Computed values

Formula & Symmetry & Functional & Result \\
\hline
Ca4Sb2Se & P-6m2 & PBEsol & Hill shear modulus 11.21 GPa; E$_{VRH}$ 30.41 GPa; elastic constant C$_{11}$ 53.25 GPa; elastic constant C$_{12}$ 35.46 GPa \\
Cd$_{2}$Zn$_{2}$Te$_{3}$Se & R3m & Stillinger-Weber (force field) & Hill shear modulus 21.84 GPa; E$_{VRH}$ 57.25 GPa; elastic constant C$_{11}$ 80.61 GPa; elastic constant C$_{12}$ 36.29 GPa; elastic constant C$_{13}$ 33.37 GPa; elastic constant C$_{33}$ 86.39 GPa \\
In2GaAlP4 & Pmm2 & PET-OMat-S (machine-learned potential) & Hill shear modulus 37.47 GPa; E$_{VRH}$ 95.21 GPa; VRH Poisson's ratio 0.270; empirically predicted hardness H$_{V}$ 5.659 GPa; polycrystalline longitudinal sound velocity 5.471 km/s; aggregate shear-wave velocity V$_{S}$ 3.069 km/s \\
HfZrSnSe6 & P312 & PET-OMat-S+D3(BJ) (machine-learned potential) & Hill shear modulus 21.75 GPa; E$_{VRH}$ 54.80 GPa; elastic constant C$_{11}$ 97.74 GPa; elastic constant C$_{12}$ 34.63 GPa; elastic constant C$_{13}$ 15.32 GPa; elastic constant C$_{33}$ 46.58 GPa \\
PdPtGe & Pm & PET-OMat-S (machine-learned potential) & Hill shear modulus 35.90 GPa; E$_{VRH}$ 100.4 GPa; VRH Poisson's ratio 0.399; polycrystalline longitudinal sound velocity 4.019 km/s; aggregate shear-wave velocity V$_{S}$ 1.651 km/s; elastic Debye temperature θ$_{D}$ 222.0 K \\
FeNi4 & C2/m & MACE-MPA-0 (machine-learned potential) & Hill shear modulus 89.55 GPa; E$_{VRH}$ 233.2 GPa \\
Rb$_{4}$ClF$_{3}$ & Pm$\bar{3}$m & SevenNet-0 (machine-learned potential) & Hill shear modulus 11.51 GPa; E$_{VRH}$ 28.67 GPa; Γ-point frequency of the computational cell's topmost phonon branch 188.0 1/cm; ΔH$_{mix}$ relative to RbF (Fm$\bar{3}$m) and RbCl (Fm$\bar{3}$m) 73.63 meV/atom; VRH Poisson's ratio 0.245; polycrystalline longitudinal sound velocity 3.254 km/s \\
ordered FeSn$_{0.5}$Ge$_{0.5}$ & P$\bar{6}$m2 & PET-OMat-S (machine-learned potential) & Hill shear modulus 56.69 GPa; E$_{VRH}$ 142.6 GPa; elastic constant C$_{11}$ 183.1 GPa; elastic constant C$_{12}$ 72.94 GPa; elastic constant C$_{13}$ 42.44 GPa; elastic constant C$_{33}$ 201.9 GPa \\
BaCuZnAs2 & I-4m2 & PET-OMat-S (machine-learned potential) & Hill shear modulus 19.99 GPa; E$_{VRH}$ 52.92 GPa; elastic constant C$_{11}$ 94.42 GPa; elastic constant C$_{12}$ 27.55 GPa; elastic constant C$_{13}$ 41.66 GPa; elastic constant C$_{33}$ 52.54 GPa \\
Ta3NbW4 & Pmmm & PET-OMat-S (machine-learned potential) & Hill shear modulus 70.12 GPa; E$_{VRH}$ 191.1 GPa; Γ-point frequency of the computational cell's topmost phonon branch 229.2 1/cm; ΔH$_{mix}$ relative to Ta$_{3}$W$_{5}$ (Pmmm) and Ta$_{3}$Nb$_{5}$ (Pmmm) -3.139 meV/atom; VRH Poisson's ratio 0.362; polycrystalline longitudinal sound velocity 4.421 km/s \\
Li$_{2}$ZnSi$_{3}$ & P3m1 & PET-OMat-S (machine-learned potential) & Hill shear modulus 42.18 GPa; E$_{VRH}$ 104.4 GPa; elastic constant C$_{11}$ 131.4 GPa; elastic constant C$_{12}$ 60.73 GPa; elastic constant C$_{13}$ 23.93 GPa; elastic constant C$_{33}$ 122.7 GPa \\
Ga$_{4}$SbAs$_{2}$P & P$\bar{4}$2m & PBEsol & Hill shear modulus 40.55 GPa; E$_{VRH}$ 101.1 GPa; Γ-point frequency of the computational cell's topmost phonon branch 322.9 1/cm; ΔH$_{mix}$ relative to Ga$_{4}$As$_{3}$P (P$\bar{4}$3m) and Ga$_{4}$Sb$_{3}$P (P$\bar{4}$3m) 19.84 meV/atom; VRH Poisson's ratio 0.247; empirically predicted hardness H$_{V}$ 6.123 GPa \\